DFT results

Q: What does LAK on r2SCAN geometries give for Be-doped AlAs (F-43m, 6.8×10²⁰ cm⁻³, 3.12% of Al sites substituted) (neutral dopants arranged periodically, fixed undoped r2SCAN cell, without spin-orbit interaction) (remark: the same calculation in HSE06 missed its lab check)?
A: The theoretical carrier-induced bandgap shift at matched hole density (undoped host, uniform neutralising background) is 0.021 eV, the hole optical effective mass (undoped host, same hole concentration, jellium background) is 0.571 m_0 and the unscreened plasma energy of the pristine host with as many holes and a uniform compensating background charge is 1.28 eV.